Calculated properties

Compound; Symmetry; System; Theory; E(ε) − E(0) [meV atom⁻¹]; Uniaxial stress (+ tensile, − compressive) [GPa]
Li2Nb2Se3S; P3m1; ε_[11-20] = -3%, uniaxial; r2SCAN; 8.182; -5.094